Q: What does rev-vdW-DF2 give for the reaction Al(CH3CH(CH2)CH3)3Cl* + Ti(CH3)Cl2* → Al(CH3CH(CH2)CH3)2Cl* + Ti(CH3CH(CH2)CH3)(CH3)Cl2* on Al-terminated γ-TiAl(110)?
A: The length of the breaking Al-C bond in the transition state is 2.39 Å, the length of the forming C-Ti bond in the transition state is 3.03 Å, the magnitude of the TS imaginary frequency with the slab atoms held fixed is 292 cm⁻¹, the total net Bader charge of the adsorbed species in the TS geometry is -1.93 e and the zero-point energy contribution to the forward activation barrier is 0.03 eV.

Q: What does HSE06 on r2SCAN geometries give for an In atom (bonded to 5 O at 2.03 to 2.18 Å) in amorphous multicomponent oxide with In, Ga and Zn cations in a mole ratio of 4:1:1 (undefected host, quenched structure no. 4) (remark: such values missed their lab check, which had only other elements; a learned potential made the glass)?
A: The ¹¹⁵In C_Q is 192 MHz.

Task: estimate the RPBE//r2SCAN+rVV10 result for the removal of one surface atom as GeBr2(g) on initially bare Ge(100), with buckled dimers (p(2×2)), after adsorbing 1.6 Br per nm² (1.28 nm² cell) (remark: not checked against measurements; an upper bound).
Answer: E_removal (easiest site found, any ligands from the surface) 2.28 eV

Task: estimate the r2SCAN+rVV10 result for a rutile cell of 8 TiO2 formula units in which 4 In and 4 Sb occupy Ti sites (energetically most favorable arrangement found, stress-free cell (P-421m)) (remark: not checked against measurements).
Answer: normalised weight w_O at the valence band edge 1, O weight at the conduction band minimum (CBM) 0.36, Sb weight at the conduction band minimum (CBM) 0.34 and In weight at the conduction band minimum (CBM) 0.30

Q: What does LAK on r2SCAN geometries give for an O atom (bonded to 2 In and 1 Ga; 2.77 Å from the defect) at an O vacancy (charge +2; the missing O was bonded to 2 In and 1 Ga; nearest metals In at 2.3 Å, In at 2.5 Å, Ga at 3.0 Å, In at 3.2 Å and Ga at 3.4 Å) in amorphous form of InGaZnO4 (remark: such values missed their lab check; a learned potential made the glass)?
A: The C_Q (e²qQ/h) of ¹⁷O is 4.76 MHz.

Task: estimate the DD-r2SCAN result for a Si–H defect pair (Si_{Al}–H_{i}) in alpha-aluminium oxide (No. 167) (minimum-energy configuration at every charge state) (remark: not checked against measurements).
Answer: V_rel (q = 0) 6.1 Å^3, rate of change of formation energy with (001) in-plane biaxial tensile strain at charge 0 -311 meV/%, dE_f/dε for uniaxial stress ∥ [100] (ε > 0 in tension, q = 0, min. over orientations) -219 meV/% and dE_f/dε for uniaxial stress ∥ [100] (ε > 0 in tension, q = 0, max. over orientations) -43 meV/%

Q: What does HSE06//r2SCAN+rVV10 give for initially bare Si0.5Ge0.5(100), with buckled dimers (p(2×2)), after adsorbing 6.5 HCl per nm² (lateral cell area of 1.23 nm²) (remark: a rebuilt layer, which a real surface needn't reach; one random arrangement of the alloy; r2SCAN+rVV10 missed its lab check on level shifts)?
A: The valence band maximum of the slab's upper half relative to vacuum is -5.99 eV and the conduction band edge of the slab's upper half on the absolute (vacuum) scale is -3.98 eV.

Q: What does r2SCAN+rVV10//rev-vdW-DF2 give for the reaction W((CH3)3CN)2(N(CH3)2)2* + O* → W((CH3)3CN)2(CH3NCH2)(N(CH3)2)* + OH* on W(110) (remark: this method puts whole depositions too far uphill)?
A: The ΔE of reaction with adsorbates at infinite separation is 0.11 eV.

Q: What does r2SCAN+rVV10 on r2SCAN geometries give for the recoil ejection of CH3 from the surface of α-cristobalite SiO2(101) with 4.9 OCH3 per nm² (CH3 with 1 C-O bond to the surface given a translational kick straight out along the normal, its C starting 1.02 Å under the highest atom, in a 1.63 nm² cell at 0 K) (remark: not checked against measurements)?
A: The unrelaxed removal energy of neutral CH3 (all atoms fixed) is 4.63 eV.

Q: What does transition-state theory on optB88-vdW//r2SCAN+rVV10 (no better than guessing on published processes) give for the initial uptake of bis(tert-butylimido)bis(dimethylamido)molybdenum with no inhibitor on pair of bare Cu(111) and, as its reference, amorphous SiO2 with 4.1 OH/nm² (P_prec = 10 Pa) (remark: r2SCAN+rVV10 missed its lab check on sticking probabilities; first steps on ideal surfaces, not a film's selectivity; one patch of a glass that a learned potential made; the slab has a lower form; this approach missed its lab check on selectivity; uptake on SiO2 may be too high)?
A: The log10 of the ratio of the uptake rate on Cu(111) to that on SiO2 at 150 °C is -1.5.

Task: estimate the HSE result for O vacancy in the vicinity of the a-InGaZnO4/a-SiO2 interface (model no. 2) (distance to interface 1 = 1.2 Å, in a-InGaZnO4, nearest neighbors 1 × In, 2 × Zn) (remark: one site in one model; one charge is only metastable; the glass itself may hold the carrier; the defect moves or rebonds away from this site; a nearby site is lower; not converged with the cell's size; a lower structure may be missing; this method missed its lab check; includes rebonding).
Answer: configuration-coordinate difference ΔQ between the +2 and 0 charge states 15.4 amu^½ Å

Q: What does r2SCAN+rVV10 give for MeOH adsorbed on bare θ-TaN(0001), ending in Ta (molecular adsorbate, areal density 1.12 nm⁻²) (remark: the surface is metastable, as it has a lower form; at best metastable, as a reacted form is lower in r2SCAN+rVV10)?
A: The shortest O-Ta bond length between adsorbate and surface is 2.20 Å, the largest adsorption-induced change in C-O bond length is 0.028 Å, the largest adsorption-induced change in O-H bond length is 0.010 Å and the largest adsorption-induced change in C-H bond length is -0.007 Å.

Q: What does r²SCAN give for polar orthorhombic (Pca21) Hf0.5Zr0.5O2 with Te on 12.5% of the cation sites (zero pressure, one Hf14Zr14Te4O64 SQS)?
A: The tr(ε^S)/3 (static, relative) is 29.3, the εaa(0) at fixed strain, a being the long axis is 32.4, the constant-strain static dielectric constant, b-axis component is 29.1 and the εcc(0) at fixed strain, c being the polar axis is 26.4.

Task: estimate the HSE06+rVV10 on r2SCAN+rVV10 geometries result for one Hf atom on free-standing monolayer 1H-WSe2 with one Se vacancy in the upper face (remark: not checked against measurements; from below, a trap on the path costs more to leave; assumes that the spin changes freely; leaving the opening costs more).
Answer: out-of-plane diffusion barrier across the sheet from the top side, from the landing site 4.86 eV and out-of-plane diffusion barrier across the sheet from the bottom side, from the landing site 0.33 eV

Task: estimate the r²SCAN result for P incorporated on the Si sublattice (PSi) in hafnium(IV) silicate (HfSiO4) (No. 141) (minimum-energy configuration at every charge state) (remark: not checked against measurements).
Answer: Ω_rel for q = +1 with EF at the valence-band maximum -1.8 Å^3, relaxation volume (charge state +1, electron reservoir at the CBM) 2.2 Å^3, rate of change of the formation energy with equibiaxial tensile strain in (001), charge +1, Fermi level at the top of the valence band -2 meV/% and strain coefficient of the formation energy for uniaxial stress along [100], tension positive, charge state q = +1, EF = VBM -1 meV/%

Q: What does optB88-vdW//r2SCAN+rVV10 give for the reaction RuO4 → RuO4* (between the inhibitors) at a full inhibitor layer of benzotriazole (bound by benzotriazole → C6H4N3* + ½ H2; 4.7 per nm²), less one molecule per cell, on Cu (111), bare (lateral cell area: 1.48 nm²) (remark: not checked against measurements; the inhibitors move aside, over an unknown barrier; the top may be a constrained point on the way into the layer)?
A: The ETS relative to the separated reactants is -0.45 eV.

Task: estimate the r2SCAN + Boltzmann transport with a constant mean free path result for the Zr-Pt compound Zr5Pt3 (No. 193) (crystal structure from r2SCAN) (remark: this method missed its lab check; may not be converged; so anisotropic that a polycrystal's value can lie far from the mean).
Answer: low-field Hall coefficient R0 for H ∥ a at T = 295 K 1.16 ×10⁻¹⁰ m³/C, weak-field ordinary Hall constant at 295 K for a c-axis field (positive if hole-like) 7.90 ×10⁻¹⁰ m³/C and direction-averaged ordinary low-field Hall coefficient RH at 295 K (negative for electrons) 3.41 ×10⁻¹⁰ m³/C

Q: What does DD-RSH-CAM give for Mo incorporated on the Si sublattice (MoSi) in zinc-blende carborundum (remark: less sure for a partly filled d or f shell)?
A: The (2+/+) level relative to the valence band maximum is 0.73 eV, the (2+/+) level's depth below the conduction band minimum is 1.71 eV, the (+/0) level relative to the valence band maximum is 1.33 eV and the (+/0) level's depth below the conduction band minimum is 1.12 eV.

Task: estimate the B3LYP-D4/C-PCM result for the second transition state in the aqueous cleavage of the W-O bond of WO2(OH)-OWO2OH (a cluster model of WO3) by acetic acid (3 further explicit waters, etchant at 1 mol/L, a path on which the metal first binds the new group; at this point: H transfer).
Answer: W-O bond distance (bond to the leaving group) 2.164 Å and imaginary frequency (absolute value) 778 cm⁻¹

Q: What does HSE give for Pca2₁ ZrO2 with 3.12% Gd on cation sites and 1.56% F on anion sites (zero pressure, one Zr31GdO63F SQS) (remark: not checked against measurements)?
A: The unit-cell edge length a is 5.280 Å, the lattice constant b is 5.070 Å and the lattice constant c is 5.099 Å.

Q: What does transition-state theory on PBEsol with r2SCAN+rVV10's prefactor give for a single Mo adatom on Au(100) (remark: the same calculation in r2SCAN+rVV10 missed its lab check on barriers; the adatom is metastable, as it's lower once it enters or rearranges the surface; functionals disagree on its spin; the prefactor is assumed, and may be tenfold off; only a scale, as the barrier is under 3 kT)?
A: The rate constant kex(250 °C) per path for exchange with a surface atom is 2e+11 s⁻¹ and the rate constant kex(400 °C) per path for exchange with a surface atom is 3.8e+11 s⁻¹.

Task: estimate the harmonic transition-state theory on optB88-vdW//rev-vdW-DF2 result for SiBr2Cl2_ads → SiBr2Cl_ads + Cl_ads on silicon-terminated TiSi2(111) with the C54 structure (remark: the same calculation in rev-vdW-DF2 missed its lab check on barriers).
Answer: log₁₀ of the forward rate constant kf (s⁻¹) at 200 °C 6.6, log₁₀ of the forward rate constant kf (s⁻¹) at 300 °C 7.7, log₁₀ of the forward rate constant kf (s⁻¹) at 400 °C 8.4, 300 °C reverse rate constant per site at unit coverages, log10(k/s⁻¹) 0.7 and log10 of the reaction probability per incident gas molecule at 300 °C -4.8

Q: What does ωB97M(2)//PBE0-D3(BJ) give for the gas-phase reaction Cu(OtBu) → Cu(OH) + Me2C=CH2 (remark: not checked against measurements)?
A: The reaction enthalpy at 298 K is 64.0 kJ mol⁻¹.

Q: What does r2SCAN on HSE06 geometries give for Cu on Ti's site in anatase TiO2 (I41/amd) (charge +2, spin 5/2, about Cs symmetry, nucleus: O with 3 Ti at 1.91 to 2.03 Å, 3.88 Å from the atom with the most spin, mean of 2 alike) (remark: a lower, rearranged state exists)?
A: The ¹⁷O quadrupole coupling constant is 1.26 MHz and the integrated spin magnetization in the atom's Voronoi volume is 0.064 electrons.

Task: estimate the optB88-vdW//rev-vdW-DF2 result for BHBr* → BH* + Br* on Mo(321) (remark: the same calculation in rev-vdW-DF2 missed its lab check).
Answer: Ea from the adsorbed reactant 0.11 eV

Q: What does ωB97M-V/SMD//B3LYP-D4 give for the second intermediate in the aqueous cleavage of the Si-N bond of Si(NHSiH3)3-NH2 (a cluster model of silicon nitride) by water (helped by H3PO4) (3 further explicit waters, etchant at 1 mol/L, associative path; at this point: adduct)?
A: The Wiberg bond order between the central Si and the leaving N is 0.41, the IAO-derived charge of the silicon center is 1.72 e, the IAO partial charge of the leaving nitrogen atom is -0.76 e and the WBI of the newly formed Si–O bond is 0.54.

Q: What does r2SCAN on r2SCAN+rVV10 geometries give for intact adsorbed BF3 on Ir(111), with a quarter layer of O in fcc hollows (2×2) (coverage 0.98 per nm²) (remark: a bond of the surface opens)?
A: The surface work function in the presence of the adsorbate is 6.72 eV.

Q: What does DFT-LDA give for Sc-doped tetragonal (P42/nmc) HfO2 with Sc on 6.25% of cation sites and compensating vacancies on 1.56% of O sites (-2% biaxial strain relative to the polar phase's (111) plane, lowest-energy orientation for this phase, one Hf30Sc2O63 SQS cell) (remark: not checked against measurements)?
A: The shortest pseudocubic lattice parameter is 5.007 Å, the intermediate axis length of the pseudocubic unit cell is 5.012 Å and the maximum pseudocubic lattice parameter is 5.108 Å.

Task: estimate the scalar-relativistic r2SCAN result for an isolated system of one neutral beryllium atom and one neutral nickel atom (most stable electronic state found within the spin-unrestricted approach).
Answer: difference between the numbers of majority- and minority-spin electrons at 1.4 Å 0.00, difference between the numbers of majority- and minority-spin electrons at 1.5 Å 0.00 and difference between the numbers of majority- and minority-spin electrons at 1.6 Å 0.00

Q: What does RPBE-D3//r2SCAN+rVV10 give for Si2H6/a-Si3N4 (4.3 NH2 nm⁻², 4.3 NH nm⁻²) (molecular adsorbate, areal density 0.86 nm⁻²) (remark: not checked against measurements; one small patch, and a learned potential made the glass; the surface is metastable, as it has a lower form)?
A: The adsorption energy, defined as E(adsorbate/surface) − E(surface) − E(free adsorbate) is -0.51 eV.

Task: estimate the DFT-LDA result for monoclinic (P21/c) HfO2 with Y on 12.5% of the cation sites and Nb on 12.5% of the cation sites (stress-free, one quasi-random Hf24Y4Nb4O64 cell) (remark: not checked against measurements).
Answer: tr(ε∞)/3 5.17

Q: What does r2SCAN + Boltzmann transport with a constant mean free path give for BaAg2Ge2 (I4/mmm) (r2SCAN structure) (remark: this method missed its lab check; the bands' parts of the mean Hall coefficient nearly cancel, so unequal scattering could change even its sign)?
A: The 295 K Hall concentration (unsigned, from the mean Hall coefficient) is 19.5 ×10²² cm⁻³ and the 295 K Hall mobility per nm of MFP is 0.209 cm2/V·s.